First-principles data

According to PBEsol ΔSCF on r2SCAN+rVV10 geometries, a surface Al atom (bonded to 4 O; 3.4 Å below the adsorbate-free surface's top heavy atom) beside intact adsorbed MoF6 on amorphous Al2O3 with 7.2 OH per nm² (coverage 0.90 per nm²) (remark: its lab check passed, but had no case like this; one small patch, and a learned potential made the glass; the surface is metastable, as it has a lower form; includes a rearrangement of the slab; at best metastable, as a reacted form is lower; a bond of the surface opens) has an Al 2p3/2 core-level shift with respect to the substrate line of 0.75 eV.